Simulation summary

With r2SCAN on r2SCAN+rVV10 geometries, we obtain for a free-standing (001) film of 6 cation layers cut from polar orthorhombic (Pca21) HfO2 (polar axis c, 1×2 cell, with 2 × (OH⁻ added on the positive face and H⁺ added on the negative face), doped with 1 Nb for Hf and 1 N for O per 52 Å² cell, dopants in the outermost cation layer at the polarization's positive face) (remark: not checked against measurements; includes a lasting rearrangement of the host) a solution energy (taking up monoclinic NbON and giving off monoclinic HfO2) of -0.715 eV per Nb.